DFT results

formula, symmetry, functional, result
orthorhombic CoZrHf, Ima2, r2SCAN, n(Hf 5d) per atom summed over filled states 3.1; normalized first moment of the occupied Hf 5d projected density of states about EF -1.85 eV; n(Zr 4d) per atom summed over filled states 3.1; normalized first moment of the occupied Zr 4d projected density of states about EF -1.84 eV; n(Co 3d) per atom summed over filled states 7.8; normalized first moment of the occupied Co 3d projected density of states about EF -2.16 eV
Mg5Ni, Pmma, r2SCAN, n(Ni 3d) per atom summed over filled states 9.2; normalized first moment of the occupied Ni 3d projected density of states about EF -1.56 eV
C7H6ClN5Zn, P21/c, r²SCAN+rVV10, n(H 1s) per atom summed over filled states 0.7; centroid of the occupied H 1s PDOS (E_VBM = 0) -4.98 eV; n(Cl 3p) per atom summed over filled states 5.7; centroid of the occupied Cl 3p PDOS (E_VBM = 0) -0.59 eV
orthorhombic Sn3Ga2Y3, Cmcm, r2SCAN, n(Sn 5s) per atom summed over filled states 1.3; normalized first moment of the occupied Sn 5s projected density of states about EF -7.66 eV; n(Sn 5p) per atom summed over filled states 2.7; normalized first moment of the occupied Sn 5p projected density of states about EF -2.98 eV
TiNiPtGa, F-43m, r2SCAN, n(Ti 3d) per atom summed over filled states 2.8; normalized first moment of the occupied Ti 3d projected density of states about EF -2.83 eV; n(Ni 3d) per atom summed over filled states 8.9; normalized first moment of the occupied Ni 3d projected density of states about EF -1.93 eV; n(Pt 5d) per atom summed over filled states 8.9; normalized first moment of the occupied Pt 5d projected density of states about EF -4.55 eV
monoclinic TiHf2S6, C2/m, r²SCAN+rVV10, n(Hf 5d) per atom summed over filled states 2.6; n(Ti 3d) per atom summed over filled states 2.6; n(S 3p) per atom summed over filled states 4.6; centroid of the occupied S 3p PDOS (E_VBM = 0) -2.63 eV
triclinic NbS2, P1, r²SCAN+rVV10, n(Nb 4d) per atom summed over filled states 4.0; n(S 3p) per atom summed over filled states 4.4; normalized first moment of the occupied S 3p projected density of states about EF -3.50 eV
CaBi2Ta2O9, C2/m, r2SCAN, n(Bi 6s) per atom summed over filled states 1.8; centroid of the occupied Bi 6s PDOS (E_VBM = 0) -8.30 eV; n(Bi 6p) per atom summed over filled states 1.3; centroid of the occupied Bi 6p PDOS (E_VBM = 0) -3.36 eV; n(Ta 5d) per atom summed over filled states 2.3; centroid of the occupied Ta 5d PDOS (E_VBM = 0) -4.02 eV